| Compound | Space group | System | Functional | Remark | Result | measured |
|---|---|---|---|---|---|---|
| RhTe₅ | Cmmm | under 1.5 GPa pressure | r²SCAN | - | DOS near E_F (about ±0.2 eV) 0.440 states/eV per atom | - |
| RuIr3 | Pmmm | - | LDA | - | DOS near E_F (about ±0.2 eV) 0.887 states/eV per atom; average Fermi velocity 5.889 10⁵ m/s | - |
| Sc₃Se | Cmcm | - | LDA | - | DOS near E_F (about ±0.2 eV) 1.006 states/eV per atom | - |
| Ti₂Ru₃Al | P4/mmm | (001) in-plane biaxial strain of +1.2% | LDA | doubtful | DOS near E_F (about ±0.2 eV) 0.461 states/eV per atom | - |
| Ti₅Al₂ | C2/m | under 6 GPa pressure | r2SCAN+rVV10 | - | DOS near E_F (about ±0.2 eV) 0.905 states/eV per atom | - |
| Zr₂RuIn | P4/mmm | under 4 GPa pressure | GGA-PBEsol | - | DOS near E_F (about ±0.2 eV) 0.783 states/eV per atom; average Fermi velocity 2.735 10⁵ m/s | - |
| ZrCu₂Ni₂Ga | Imm2 | (001) in-plane biaxial strain of +1% | r²SCAN | - | DOS near E_F (about ±0.2 eV) 0.698 states/eV per atom; elastic strain energy 1.528 meV/atom; mean biaxial stress (tension positive) 1.866 GPa | - |
| MgAgCu2 | I4/mmm | - | r²SCAN | - | DOS near E_F (about ±0.2 eV) 0.283 states/eV per atom; average Fermi velocity 12.04 10⁵ m/s; direction-averaged Drude plasma frequency 8.662 eV; in-plane Drude plasma frequency 8.594 eV; c-axis Drude plasma frequency 8.795 eV; ρ × λ (directional average) 7.951 10⁻¹⁶ Ω m² | - |
| HfTa2 | P-6m2 | - | rev-vdW-DF2 | - | DOS near E_F (about ±0.2 eV) 1.132 states/eV per atom; average Fermi velocity 3.586 10⁵ m/s | - |
| NbW₂S₄Te₂ | Cm | under 4.5 GPa pressure | r2SCAN+D3(BJ) | - | DOS near E_F (about ±0.2 eV) 0.378 states/eV per atom | - |
| ZnPd₂Cu | Fm3̄m | - | PBEsol+SOC | - | DOS near E_F (about ±0.2 eV) 0.177 states/eV per atom | - |
| CuAl₅ | P1̄ | constrained to the AgAl₅ lattice | optB86b-vdW | - | DOS near E_F (about ±0.2 eV) 0.370 states/eV per atom | - |
| TaTiMo₂ | C2/m | - | r2SCAN+D3(BJ)-ATM+SOC | - | DOS near E_F (about ±0.2 eV) 1.034 states/eV per atom; average Fermi velocity 4.630 10⁵ m/s | - |
| WPt₅ | P6̄2m | under 6 GPa pressure | WC | - | DOS near E_F (about ±0.2 eV) 1.054 states/eV per atom | - |
| Y₃Ir₂Au | P4/mmm | - | LDA | - | DOS near E_F (about ±0.2 eV) 0.552 states/eV per atom | - |
| Co₃Si | Pm3̄m | (111) in-plane biaxial strain of +1.5% | AM05 | - | DOS near E_F (about ±0.2 eV) 1.464 states/eV per atom; average Fermi velocity 1.866 10⁵ m/s; near-E_F spin polarization -32.15 %; maximum spin magnetic moment on a single atom 0.401 μ_B; elastic strain energy 7.601 meV/atom; mean biaxial stress (tension positive) 7.882 GPa | - |
| Ca₂CuO₃ | Immm | +1.5% uniaxial deformation along [001] | TPSS | - | DOS near E_F (about ±0.2 eV) 0.123 states/eV per atom | - |
| La3AuIn2 | P4/mmm | - | r2SCAN+D3(BJ)-ATM | - | DOS near E_F (about ±0.2 eV) 0.838 states/eV per atom | - |
| B2 MnRh | - | - | optPBE-vdW | - | DOS near E_F (about ±0.2 eV) 0.825 states/eV per atom; average Fermi velocity 3.864 10⁵ m/s; near-E_F spin polarization 78.17 %; maximum spin magnetic moment on a single atom 3.466 μ_B | MnRh (tetragonal CuAu (L1_0) type, P4/mmm): ordered moment = 2.3 μB (for Mn, 77 K, neutron diffraction) |
| L12 VPd₃ | - | - | r2SCAN+rVV10 | not the ground state | DOS near E_F (about ±0.2 eV) 1.195 states/eV per atom; average Fermi velocity 2.403 10⁵ m/s; near-E_F spin polarization 79.45 %; maximum spin magnetic moment on a single atom 1.630 μ_B | - |
| Au₂CuSbSe₄ | I4̄2m | under 0.5 GPa pressure | HSE | - | DOS near E_F (about ±0.2 eV) 0.045 states/eV per atom | - |
| Li2PdGa | F-43m | - | LDA | - | DOS near E_F (about ±0.2 eV) 0.364 states/eV per atom; average Fermi velocity 8.509 10⁵ m/s | - |
| ZrTiTe₄ | P2/m | uniaxial ε_[001] = -3%, ε_⊥ = 0 | LDA | doubtful | DOS near E_F (about ±0.2 eV) 0.383 states/eV per atom | - |
| NiAu₄Cu₂ | I4/mmm | - | GGA-PBEsol | - | DOS near E_F (about ±0.2 eV) 0.389 states/eV per atom; polycrystalline shear modulus in the Voigt-Reuss-Hill approximation 51.04 GPa; polycrystalline Young's modulus (Hill) 138.4 GPa; elastic constant C11 242.0 GPa; elastic constant C12 121.0 GPa; elastic constant C13 141.2 GPa | - |